Relaxed structures from a DFT study of Se on As's site at the As core of the 30° Shockley partial in GaAs (F-43m)

They can include metastable forms and reference structures, such as a clean host or a free molecule. Learned potentials proposed many of the starting structures, and made any amorphous part.

The defect in the dipole's cell (As287Ga288Se, charge +1), relaxed in r2SCAN:
576
Lattice="21.4436 -19.6645 0.9696 20.3312 19.6645 -0.8532 0 0 16.0337" pbc="T T T"
As 12.495 9.404 -0.36
Ga 28.728 10.253 -0.292
As 17.191 6.13 -0.187
As 24.153 6.13 -0.155
Ga 19.511 6.941 -0.155
Ga 26.46 6.95 -0.208
As 19.488 9.397 -0.168
As 26.431 9.405 -0.214
Ga 14.827 10.212 -0.235
Ga 21.805 10.213 -0.163
As 14.854 12.674 -0.206
Ga 24.123 13.492 -0.156
Ga 17.25 3.675 -0.121
Ga 24.218 3.676 -0.099
As 21.811 12.67 -0.127
Ga 17.183 13.486 -0.135
As 24.16 15.946 -0.077
Ga 15.114 0.404 0.032
Ga 22.025 0.401 0.044
As 17.25 15.944 -0.044
Ga 19.579 16.777 -0.02
As 12.835 -0.43 0.134
Ga 26.864 -2.858 0.238
Ga 12.949 -2.882 0.258
As 29.297 -6.941 0.404
Ga 10.708 -6.18 0.441
As 31.642 -3.589 0.397
Ga 31.623 -6.072 0.497
As 10.686 -3.748 0.467
As 8.395 -6.974 0.592
Ga 6.133 -2.875 0.734
Ga 33.996 -2.812 0.863
As 6.252 -0.422 0.935
Ga 3.983 0.42 0.951
As 41.212 -0.424 1.114
Ga 38.925 0.413 1.175
As 4.236 2.872 1.209
As 34.161 -0.37 1.293
Ga 6.607 3.647 1.288
As 6.65 6.118 1.377
Ga 34.489 3.75 1.51
As 34.53 6.192 1.54
Ga 8.989 6.92 1.559
Ga 11.328 10.249 1.618
As 11.415 2.793 1.705
As 32.191 2.995 1.679
As 13.684 6.124 1.722
Ga 29.91 7.011 1.671
As 29.89 9.451 1.688
As 9.421 -0.56 1.794
Ga 13.724 3.663 1.801
Ga 27.681 3.686 1.85
As 27.623 6.143 1.788
Ga 16.01 6.94 1.802
Ga 22.989 6.939 1.849
As 15.998 9.4 1.782
As 22.96 9.394 1.838
Ga 18.322 10.212 1.833
Ga 25.27 10.211 1.8
As 25.264 12.662 1.833
As 18.426 2.857 1.906
As 25.383 2.859 1.909
Ga 20.739 3.67 1.917
As 20.676 6.124 1.857
As 18.34 12.672 1.871
Ga 20.66 13.49 1.887
As 23.22 -0.418 2.044
As 30.044 -0.41 1.953
Ga 25.521 0.405 2.008
As 20.716 15.948 1.976
Ga 23.036 16.783 1.953
As 16.239 -0.411 2.081
Ga 11.593 0.353 2.119
Ga 18.546 0.405 2.051
As 18.73 -16.788 2.216
Ga 21.044 -15.957 2.182
As 21.045 -3.684 2.185
Ga 16.387 -2.863 2.202
Ga 23.359 -2.871 2.19
As 21.112 -13.502 2.259
Ga 16.501 -12.666 2.315
Ga 23.434 -12.685 2.27
As 16.506 -10.216 2.334
As 23.456 -10.228 2.295
Ga 18.816 -9.403 2.292
Ga 25.783 -9.419 2.338
As 25.773 -6.96 2.308
As 18.793 -6.95 2.269
Ga 14.146 -6.136 2.338
Ga 21.106 -6.138 2.257
As 14.09 -3.683 2.281
As 28.054 -3.681 2.285
Ga 30.374 -2.823 2.322
Ga 11.868 -9.401 2.449
Ga 28.098 -6.138 2.38
Ga 32.168 0.655 2.385
As 30.452 -10.265 2.486
As 11.842 -6.951 2.459
As 32.792 -6.937 2.536
Ga 9.517 -2.85 2.475
Ga 7.235 -6.182 2.619
As 7.253 -3.748 2.693
Ga 35.132 -6.154 2.756
As 35.188 -3.694 2.846
Ga 37.542 -2.893 2.936
As 2.858 -0.416 2.964
Ga 0.567 0.42 3.035
Ga 7.574 0.393 2.971
As 37.783 -0.438 3.159
Ga 35.5 0.365 3.261
As 7.78 2.839 3.319
As 35.617 2.854 3.466
Ga 10.152 3.593 3.617
As 10.163 6.077 3.602
Ga 33.378 7.005 3.555
Ga 31.086 3.853 3.691
As 31.051 6.268 3.678
Ga 12.49 6.929 3.7
As 12.494 9.405 3.65
Ga 28.737 10.233 3.717
As 14.922 2.849 3.843
As 28.843 2.864 3.842
As 17.186 6.124 3.823
Ga 26.464 6.953 3.798
As 19.486 9.394 3.84
As 26.431 9.405 3.794
Ga 14.824 10.217 3.774
Ga 21.803 10.211 3.845
As 14.845 12.682 3.805
As 21.915 2.854 3.93
Ga 17.244 3.668 3.891
Ga 24.218 3.672 3.907
As 24.158 6.128 3.85
Ga 19.506 6.937 3.854
As 21.812 12.669 3.882
Ga 17.176 13.487 3.877
Ga 24.126 13.49 3.854
As 24.169 15.948 3.938
As 19.754 -0.416 4.046
Ga 22.052 0.401 4.033
Ga 28.916 0.382 3.977
As 17.234 15.946 3.975
Ga 19.563 16.777 3.991
As 26.631 -0.421 4.054
Ga 15.047 0.4 4.079
As 22.191 -16.783 4.179
Ga 17.577 -15.963 4.234
Ga 24.525 -15.958 4.187
As 17.571 -3.686 4.2
As 24.536 -3.692 4.217
Ga 19.874 -2.869 4.175
As 12.734 -0.432 4.184
As 17.644 -13.504 4.303
As 24.593 -13.501 4.275
Ga 19.955 -12.683 4.269
Ga 26.929 -12.696 4.338
As 19.972 -10.226 4.293
Ga 15.349 -9.404 4.344
Ga 22.29 -9.412 4.293
As 15.324 -6.956 4.324
As 22.272 -6.956 4.27
Ga 17.63 -6.138 4.271
Ga 24.594 -6.148 4.296
Ga 12.927 -2.875 4.294
Ga 26.854 -2.867 4.253
As 13.044 -10.222 4.421
As 26.957 -10.231 4.356
As 29.3 -6.937 4.411
As 31.658 -3.586 4.401
Ga 29.29 -9.412 4.463
Ga 10.674 -6.13 4.481
Ga 31.629 -6.071 4.502
As 10.629 -3.668 4.499
As 8.386 -6.988 4.603
Ga 6.155 -2.9 4.735
Ga 34.035 -2.849 4.855
As 6.337 -0.437 4.914
Ga 32.25 0.651 4.868
Ga 4.047 0.424 4.974
As 41.159 -0.422 5.13
Ga 38.868 0.415 5.21
As 4.241 2.881 5.221
As 34.371 -0.435 5.287
Ga 6.592 3.694 5.294
As 6.644 6.15 5.389
Ga 34.509 3.755 5.483
As 34.537 6.195 5.539
As 32.226 2.976 5.642
Ga 8.988 6.932 5.567
Ga 11.328 10.253 5.627
As 11.377 2.781 5.714
As 13.673 6.109 5.733
Ga 29.905 7.009 5.71
As 29.891 9.444 5.711
Ga 13.714 3.642 5.812
Ga 27.672 3.686 5.828
As 27.617 6.142 5.797
Ga 16.003 6.931 5.811
As 15.994 9.392 5.788
As 22.958 9.39 5.846
Ga 18.319 10.205 5.841
Ga 25.268 10.202 5.81
As 25.256 12.652 5.847
As 30.24 -0.353 5.95
As 18.438 2.856 5.911
As 25.376 2.857 5.917
Ga 20.747 3.67 5.924
As 20.679 6.124 5.864
Ga 22.991 6.937 5.854
As 18.338 12.664 5.876
Ga 20.657 13.486 5.893
As 16.308 -0.423 6.046
Ga 18.596 0.405 6.033
Ga 25.485 0.402 6.042
As 20.708 15.944 5.978
Ga 23.023 16.782 5.956
As 23.195 -0.422 6.064
As 18.717 -16.786 6.227
Ga 21.035 -15.955 6.191
As 21.044 -3.686 6.194
Ga 16.413 -2.875 6.199
Ga 23.355 -2.874 6.2
As 21.107 -13.499 6.268
Ga 16.507 -12.665 6.318
Ga 23.431 -12.679 6.278
As 16.508 -10.216 6.34
As 23.457 -10.222 6.303
Ga 18.817 -9.405 6.3
Ga 25.785 -9.412 6.349
As 18.793 -6.952 6.278
As 25.78 -6.951 6.317
Ga 14.165 -6.162 6.336
Ga 21.105 -6.14 6.266
As 14.123 -3.713 6.267
As 28.077 -3.661 6.29
Ga 30.402 -2.787 6.321
Ga 11.616 0.371 6.25
Ga 11.88 -9.444 6.436
As 11.869 -7.008 6.423
Ga 28.108 -6.124 6.387
As 30.451 -10.257 6.496
As 32.789 -6.934 6.548
Ga 7.23 -6.207 6.632
Ga 9.527 -3.004 6.616
As 7.225 -3.769 6.723
Ga 35.127 -6.151 6.776
As 35.172 -3.69 6.881
As 2.839 -0.415 6.943
Ga 37.52 -2.879 6.955
Ga 0.56 0.424 7.013
Ga 7.333 0.429 7
As 37.7 -0.417 7.206
As 9.51 -0.616 7.271
Ga 35.403 0.445 7.344
As 7.753 2.851 7.315
As 35.596 2.904 7.485
Ga 10.148 3.596 7.637
As 10.153 6.078 7.611
Ga 33.377 6.984 7.564
Ga 31.087 3.729 7.679
As 31.071 6.18 7.679
Ga 12.486 6.928 7.709
As 12.492 9.404 7.657
Ga 28.726 10.228 7.728
As 14.948 2.849 7.845
As 28.814 2.885 7.841
As 17.193 6.131 7.829
Ga 26.458 6.941 7.809
As 19.486 9.396 7.849
As 26.427 9.392 7.803
Ga 14.825 10.21 7.782
As 14.85 12.673 7.811
Ga 28.999 0.44 7.914
As 21.917 2.853 7.941
Ga 17.259 3.678 7.894
Ga 24.22 3.673 7.917
As 24.152 6.126 7.861
Ga 19.512 6.94 7.861
Ga 21.802 10.208 7.854
As 21.803 12.665 7.891
Ga 17.18 13.484 7.881
Ga 24.114 13.482 7.864
As 24.135 15.936 7.945
As 26.698 -0.409 8.032
As 17.241 15.943 7.972
Ga 19.568 16.777 7.996
As 12.966 -0.463 8.133
As 19.743 -0.417 8.065
Ga 15.212 0.408 8.051
Ga 22.039 0.399 8.054
As 22.186 -16.78 8.185
Ga 17.576 -15.956 8.248
Ga 24.518 -15.951 8.196
As 17.575 -3.691 8.211
As 24.544 -3.685 8.224
Ga 19.877 -2.87 8.186
As 17.641 -13.499 8.314
As 24.589 -13.496 8.282
Ga 19.953 -12.681 8.279
As 19.973 -10.224 8.303
Ga 22.291 -9.409 8.303
As 15.325 -6.968 8.336
As 22.276 -6.952 8.278
Ga 17.629 -6.144 8.281
Ga 24.598 -6.142 8.305
Ga 12.991 -2.923 8.285
Ga 26.863 -2.859 8.254
Ga 26.925 -12.691 8.355
As 13.039 -10.237 8.433
As 26.954 -10.228 8.37
Ga 15.346 -9.418 8.355
As 29.296 -6.936 8.422
As 31.642 -3.587 8.414
Ga 29.287 -9.411 8.474
Ga 10.735 -6.307 8.47
Ga 31.624 -6.07 8.514
As 10.759 -3.9 8.479
As 8.394 -7.004 8.611
Ga 6.103 -2.898 8.745
Ga 33.996 -2.811 8.879
As 6.134 -0.429 8.927
Ga 3.897 0.443 9.002
As 41.194 -0.423 9.126
Ga 38.912 0.416 9.189
As 4.218 2.886 9.235
As 34.163 -0.368 9.308
Ga 6.587 3.677 9.313
As 6.639 6.137 9.404
Ga 34.489 3.749 9.527
As 34.529 6.19 9.559
Ga 8.985 6.925 9.581
Ga 11.327 10.25 9.636
As 11.43 2.803 9.7
As 32.19 2.993 9.697
As 13.689 6.126 9.737
Ga 29.909 6.997 9.689
As 29.895 9.434 9.707
As 9.579 -0.629 9.811
Ga 13.746 3.668 9.812
As 27.622 6.136 9.806
Ga 16.015 6.942 9.819
As 15.998 9.401 9.799
Ga 25.272 10.207 9.816
As 25.266 12.659 9.848
As 18.439 2.858 9.92
As 25.382 2.857 9.927
Ga 20.748 3.673 9.932
Ga 27.68 3.681 9.868
As 20.681 6.127 9.874
Ga 22.992 6.94 9.866
As 22.961 9.394 9.854
Ga 18.322 10.211 9.851
As 18.335 12.67 9.888
Ga 20.654 13.487 9.905
As 30.043 -0.41 9.972
Ga 25.521 0.403 10.026
As 20.7 15.944 9.993
Ga 23.014 16.778 9.972
As 16.318 -0.421 10.089
As 23.22 -0.419 10.064
Ga 11.774 0.386 10.07
Ga 18.601 0.408 10.066
As 18.723 -16.786 10.234
Ga 21.036 -15.953 10.2
As 21.048 -3.684 10.204
Ga 16.426 -2.875 10.214
Ga 23.361 -2.872 10.208
As 21.107 -13.499 10.277
Ga 16.501 -12.668 10.333
Ga 23.43 -12.682 10.289
As 23.453 -10.225 10.313
Ga 18.816 -9.405 10.31
As 18.795 -6.952 10.289
As 25.771 -6.958 10.329
Ga 14.171 -6.17 10.35
Ga 21.107 -6.139 10.275
As 14.139 -3.719 10.291
As 28.053 -3.68 10.303
Ga 30.373 -2.823 10.34
As 16.507 -10.219 10.353
Ga 25.78 -9.417 10.362
Ga 28.096 -6.137 10.399
Ga 9.571 -3.023 10.419
Ga 32.168 0.654 10.403
As 30.45 -10.261 10.505
Ga 11.889 -9.464 10.467
As 11.885 -7.033 10.474
As 32.791 -6.937 10.554
Ga 7.239 -6.191 10.632
As 7.254 -3.749 10.697
Ga 35.131 -6.154 10.774
Ga 7.478 0.385 10.837
As 35.186 -3.694 10.864
Ga 37.538 -2.892 10.955
As 2.795 -0.421 10.993
Ga 0.522 0.425 11.058
As 37.781 -0.438 11.178
Ga 35.498 0.366 11.281
As 7.804 2.808 11.301
As 35.614 2.855 11.486
Ga 10.18 3.577 11.633
As 10.165 6.065 11.614
Ga 33.381 6.996 11.584
Ga 31.086 3.851 11.71
As 31.052 6.265 11.699
Ga 12.492 6.927 11.715
As 12.493 9.403 11.666
Ga 28.738 10.23 11.732
As 17.193 6.129 11.838
Ga 26.464 6.953 11.815
As 26.433 9.404 11.81
Ga 14.823 10.217 11.791
As 14.844 12.681 11.822
As 14.941 2.853 11.854
As 21.917 2.856 11.949
As 28.842 2.863 11.861
Ga 17.258 3.675 11.904
Ga 24.22 3.673 11.925
As 24.159 6.129 11.868
Ga 19.512 6.941 11.871
As 19.49 9.397 11.857
Ga 21.806 10.213 11.862
As 21.814 12.67 11.897
Ga 17.174 13.486 11.895
Ga 24.128 13.491 11.867
As 24.17 15.947 11.943
Ga 28.915 0.381 11.996
As 17.231 15.945 11.994
Ga 19.558 16.776 12.012
As 12.845 -0.447 12.125
As 19.762 -0.414 12.08
As 26.629 -0.421 12.074
Ga 15.128 0.406 12.059
Ga 22.058 0.403 12.06
As 22.179 -16.78 12.2
Ga 24.514 -15.951 12.214
As 17.58 -3.687 12.227
As 24.534 -3.691 12.238
Ga 19.881 -2.867 12.198
Ga 17.574 -15.961 12.254
As 17.642 -13.503 12.324
As 24.587 -13.497 12.297
Ga 19.953 -12.682 12.289
As 19.97 -10.225 12.314
Ga 22.288 -9.411 12.314
As 22.271 -6.954 12.29
Ga 17.634 -6.14 12.293
Ga 24.592 -6.146 12.317
Ga 12.968 -2.902 12.28
Ga 26.852 -2.867 12.272
Ga 26.927 -12.7 12.371
As 26.956 -10.233 12.38
Ga 15.352 -9.409 12.368
As 15.331 -6.961 12.353
As 29.299 -6.938 12.429
As 10.692 -3.757 12.448
As 31.658 -3.587 12.419
As 13.05 -10.234 12.459
Ga 29.289 -9.413 12.484
Ga 10.708 -6.201 12.463
Ga 31.629 -6.072 12.52
As 8.396 -6.99 12.614
Ga 6.147 -2.878 12.734
Ga 34.035 -2.85 12.874
As 6.313 -0.42 12.878
Ga 32.25 0.65 12.888
Ga 4.025 0.42 12.967
As 41.147 -0.423 13.161
Ga 38.859 0.415 13.235
As 4.245 2.872 13.234
As 34.372 -0.436 13.307
Ga 6.618 3.636 13.312
As 6.655 6.109 13.404
Ga 34.509 3.756 13.506
As 34.537 6.195 13.568
Ga 8.992 6.916 13.584
Ga 11.327 10.249 13.644
As 11.408 2.79 13.723
As 32.227 2.976 13.661
As 13.682 6.117 13.747
Ga 29.905 7.015 13.729
As 29.892 9.452 13.73
Ga 13.733 3.654 13.825
Ga 27.672 3.689 13.847
As 27.619 6.146 13.815
Ga 16.009 6.937 13.826
As 15.997 9.396 13.805
Ga 25.275 10.215 13.825
Se 9.487 -0.606 13.905
As 18.437 2.86 13.93
As 25.377 2.859 13.936
Ga 20.747 3.673 13.942
As 20.682 6.128 13.882
Ga 22.994 6.943 13.871
As 22.965 9.398 13.862
Ga 18.322 10.208 13.858
As 18.341 12.667 13.893
As 25.27 12.668 13.858
Ga 20.661 13.488 13.91
As 30.24 -0.354 13.967
As 20.717 15.945 13.994
Ga 23.035 16.781 13.969
As 16.289 -0.415 14.081
As 23.193 -0.42 14.091
Ga 11.708 0.373 14.131
Ga 18.582 0.408 14.062
Ga 25.484 0.404 14.064
As 18.714 -16.786 14.247
Ga 21.031 -15.954 14.213
As 21.042 -3.684 14.219
Ga 16.407 -2.867 14.218
Ga 23.354 -2.872 14.221
As 21.106 -13.499 14.288
Ga 16.506 -12.662 14.341
Ga 23.428 -12.679 14.3
As 23.456 -10.222 14.322
Ga 18.816 -9.402 14.322
As 25.78 -6.951 14.335
As 18.791 -6.949 14.303
Ga 21.103 -6.138 14.287
As 14.116 -3.698 14.294
As 28.077 -3.661 14.307
Ga 30.402 -2.788 14.339
As 16.507 -10.213 14.367
Ga 25.785 -9.413 14.37
Ga 14.16 -6.149 14.356
Ga 28.108 -6.125 14.405
As 30.452 -10.269 14.511
Ga 11.878 -9.426 14.467
As 11.863 -6.986 14.46
Ga 9.554 -2.987 14.496
As 32.788 -6.938 14.564
Ga 7.244 -6.176 14.641
As 7.243 -3.729 14.717
Ga 35.126 -6.153 14.794
As 35.172 -3.692 14.9
Ga 37.52 -2.88 14.975
As 2.855 -0.419 14.954
Ga 0.572 0.422 15.034
Ga 7.475 0.365 14.994
As 37.699 -0.419 15.232
As 7.813 2.802 15.332
Ga 35.403 0.443 15.366
As 35.598 2.901 15.505
As 10.164 6.069 15.624
Ga 33.374 7.001 15.589
Ga 10.184 3.583 15.668
Ga 31.087 3.735 15.697
As 31.071 6.187 15.697
Ga 12.49 6.929 15.725
Ga 29 0.442 15.931
As 14.934 2.853 15.867
As 28.815 2.888 15.858
As 26.701 -0.408 16.05
As 21.913 2.855 15.96
As 19.723 -0.414 16.095
As 22.194 -16.782 16.199
Ga 24.529 -15.958 16.212
As 17.558 -3.68 16.238
As 24.544 -3.684 16.242
Ga 19.864 -2.866 16.208
Ga 17.576 -15.957 16.268
As 17.642 -13.499 16.333
As 24.594 -13.502 16.298
Ga 19.954 -12.681 16.299
As 19.974 -10.224 16.322
Ga 22.291 -9.409 16.322
As 22.277 -6.952 16.297
Ga 17.62 -6.134 16.303
Ga 24.598 -6.141 16.322
Ga 26.935 -12.708 16.367
As 26.958 -10.24 16.382
Ga 15.34 -9.402 16.377
As 15.312 -6.95 16.363
As 13.031 -10.214 16.465
Ga 29.289 -9.417 16.488
